DFT results

| formula | symmetry | case | functional | remark | result |
|---|---|---|---|---|---|
| Y<sub>2</sub>Fe<sub>5</sub>Ni<sub>5</sub> | Amm2, no. 38 | +3% (001) biaxial strain, out-of-plane dimension fixed | MACE-MPA-0 (machine-learned potential) | - | strain energy per atom 22.76 meV per atom; average in-plane stress (σ<sub>xx</sub> + σ<sub>yy</sub>)/2 (tensile > 0) 7.892 GPa |
| ordered Ba0.5Sr0.5HfO3 | P4/mmm | +1.5% biaxial strain in the (001) plane | PET-OMAD-S (machine-learned potential) | - | strain energy per atom 7.118 meV per atom; average in-plane stress (σ<sub>xx</sub> + σ<sub>yy</sub>)/2 (tensile > 0) 5.268 GPa |
| C15 TaV<sub>2</sub> | - | +3.6% (001) biaxial strain, out-of-plane dimension fixed | PET-OMAD-S (machine-learned potential) | - | strain energy per atom 42.69 meV per atom; average in-plane stress (σ<sub>xx</sub> + σ<sub>yy</sub>)/2 (tensile > 0) 12.45 GPa |
| Pb2ZrTiO6 | R3m | -0.5% biaxial strain in the (0001) plane | MACE-MPA-0+D3(BJ) (machine-learned potential) | - | strain energy per atom 0.589 meV per atom; average in-plane stress (σ<sub>xx</sub> + σ<sub>yy</sub>)/2 (tensile > 0) -1.385 GPa |
| Pb<sub>5</sub>Se<sub>3</sub>Te<sub>2</sub> | C2/m, no. 12 | +0.5% (001) biaxial strain | GFN1-xTB (tight binding) | - | strain energy per atom 0.593 meV per atom; average in-plane stress (σ<sub>xx</sub> + σ<sub>yy</sub>)/2 (tensile > 0) 0.681 GPa |
| Ta<sub>2</sub>Co | I4/mcm, no. 140 | +2% (001) biaxial strain | EAM (force field) | - | strain energy per atom 10.63 meV per atom; average in-plane stress (σ<sub>xx</sub> + σ<sub>yy</sub>)/2 (tensile > 0) 5.487 GPa |
| Hf<sub>2</sub>Zr<sub>2</sub>Se<sub>4</sub>Te<sub>3</sub>S | - | 2D sheet, +2% uniaxial strain along the shortest lattice vector, other dimensions fixed | CHGNet 0.3.0 (machine-learned potential) | - | strain energy per atom 0.959 meV per atom; uniaxial membrane stress (negative in compression) 0.378 N/m |
| hexagonal MoP | - | -1.5% (0001) biaxial strain | CHGNet 0.3.0 (machine-learned potential) | - | strain energy per atom 3.185 meV per atom; average in-plane stress (σ<sub>xx</sub> + σ<sub>yy</sub>)/2 (tensile > 0) -2.356 GPa |
| Ta3NbO10 | Pm | +4.5% biaxial strain in the (100) plane | DFT-PBEsol | - | strain energy per atom 73.96 meV per atom; average in-plane stress (σ<sub>xx</sub> + σ<sub>yy</sub>)/2 (tensile > 0) 17.90 GPa |
| WMo<sub>2</sub> | P-3m1, no. 164 | uniaxial [0001] strain of -1.2% | PET-OMAD-S (machine-learned potential) | - | strain energy per atom 1.722 meV per atom; longitudinal stress in uniaxial tension (+) or compression (−) -3.085 GPa |
| Ba<sub>2</sub>Sn | Pnma, no. 62 | +4.5% axial strain along [001] at fixed cross-section | MACE-MPA-0 (machine-learned potential) | - | strain energy per atom 8.722 meV per atom; longitudinal stress in uniaxial tension (+) or compression (−) 1.353 GPa |
| NiAgCu2 | P21/m | -2% biaxial strain in the (010) plane | EAM (force field) | - | strain energy per atom 5.496 meV per atom; average in-plane stress (σ<sub>xx</sub> + σ<sub>yy</sub>)/2 (tensile > 0) -3.237 GPa |
| Hf<sub>4</sub>Sn<sub>2</sub>SiGeO<sub>16</sub> | P-4m2, no. 115 | +1.6% axial strain along [110] at fixed cross-section | DFT-r2SCAN | doubtful | strain energy per atom 2.222 meV per atom |
| Ti3TaAl8 | Imm2 | +2% biaxial strain in the (010) plane, other dimensions held | EAM (force field) | - | strain energy per atom 5.843 meV per atom; average in-plane stress (σ<sub>xx</sub> + σ<sub>yy</sub>)/2 (tensile > 0) 2.424 GPa |
| GaTe | - | 2D sheet, biaxially strained in plane by -1.2% | DFT (LDA) | - | strain energy per atom 2.826 meV per atom; average in-plane stress σ<sub>2D</sub> (+ tensile, − compressive) -1.043 N/m |
| Li2SbOF5 | P31 | -0.8% biaxial strain in the (0001) plane | DFT-PBE | - | strain energy per atom 0.759 meV per atom; average in-plane stress (σ<sub>xx</sub> + σ<sub>yy</sub>)/2 (tensile > 0) -0.683 GPa |
| CsCl-type RuAl | - | -1.5% (111) biaxial strain | PET-MAD-S 1.6 (machine-learned potential) | - | strain energy per atom 7.874 meV per atom; average in-plane stress (σ<sub>xx</sub> + σ<sub>yy</sub>)/2 (tensile > 0) -6.496 GPa |
| alpha-B<sub>6</sub>O | - | uniaxial [1-100] strain of +1.6% | PET-MAD-S 1.6+D3(BJ) (machine-learned potential) | - | strain energy per atom 3.018 meV per atom; longitudinal stress in uniaxial tension (+) or compression (−) 8.179 GPa |
| Cs<sub>4</sub>Au<sub>6</sub>S<sub>5</sub> | P31m, no. 157 | uniaxial [11-20] strain of -0.5% | PET-OMat-S+D3(BJ) (machine-learned potential) | - | strain energy per atom 0.003 meV per atom; longitudinal stress in uniaxial tension (+) or compression (−) -0.048 GPa |
| In<sub>5</sub>AlP<sub>4</sub>As<sub>2</sub> | P3m1, no. 156 | -3% (0001) biaxial strain, out-of-plane dimension fixed | GFN1-xTB (tight binding) | - | strain energy per atom 22.80 meV per atom; average in-plane stress (σ<sub>xx</sub> + σ<sub>yy</sub>)/2 (tensile > 0) -5.018 GPa |
| Ti<sub>2</sub>Se<sub>3</sub>S | - | 2D sheet, biaxially strained in plane by +1.5% | GFN1-xTB (tight binding) | - | strain energy per atom 2.805 meV per atom; average in-plane stress σ<sub>2D</sub> (+ tensile, − compressive) 0.907 N/m |
| SnGeBi<sub>2</sub>Te<sub>5</sub> | R3m, no. 160 | -1% (0001) biaxial strain | rev-vdW-DF2 | - | strain energy per atom 1.480 meV per atom; average in-plane stress (σ<sub>xx</sub> + σ<sub>yy</sub>)/2 (tensile > 0) -0.689 GPa |
| GeTiO<sub>4</sub> | F-43m, no. 216 | -4.5% (001) biaxial strain | DFT-r2SCAN | - | strain energy per atom 22.31 meV per atom; average in-plane stress (σ<sub>xx</sub> + σ<sub>yy</sub>)/2 (tensile > 0) -3.344 GPa |
| CuAu-ordered InGaSb<sub>2</sub> | - | uniaxial [100] strain of -1.6% | PET-OMat-S (machine-learned potential) | - | strain energy per atom 1.498 meV per atom; longitudinal stress in uniaxial tension (+) or compression (−) -0.898 GPa |